## ZnAc2O4 (I4/mmm), (001) in-plane biaxial strain of -1%
r²SCAN results
volume: 14.7 Å3/atom

## Ti4GaC3 MAX phase
PET-OMAD-S (machine-learned potential) results
volume: 11.7 Å3/atom

## WCu (Pmma)
PET-OMat-S (machine-learned potential) results
volume: 14.1 Å3/atom

## TiZr2C2 (Immm), (001) in-plane biaxial strain of +3%
PET-OMat-S (machine-learned potential) results
volume: 15.1 Å3/atom